Computed values

Au substituting for Ga (AuGa) in wurtzite GaN (charge +1, spin 3/2, about C3v symmetry, nucleus: Ga with 4 N at 1.93 to 1.96 Å, 3.25 Å from the atom with the most spin, mean of 3 alike) was studied in HSE06 hybrid DFT (remark: the isotropic part lacks core polarization), where its isotropic hyperfine parameter a(⁶⁹Ga) equals -16.9 MHz and its Ga-69 dipolar hyperfine constant A_dip (A∥ = A_iso + 2A_dip) equals 0.85 MHz.
Zn substituting for Ga next to Zn substituting for Ga (ZnGa–ZnGa) in β-Ga2O3 (charge -1, spin 1/2, on the Ga site with 4 O at a mean 1.84 Å and the Ga site with 4 O at a mean 1.84 Å, about Cs symmetry, nucleus: Ga with 4 O at 1.83 to 1.87 Å, 3.55 Å from the atom with the most spin, mean of 2 alike) was studied in DD-PBE0 on HSE06 geometries (remark: the isotropic part lacks core polarization), where its isotropic hyperfine parameter a(⁶⁹Ga) equals -3.14 MHz and its Ga-69 dipolar hyperfine constant A_dip (A∥ = A_iso + 2A_dip) equals 0.45 MHz.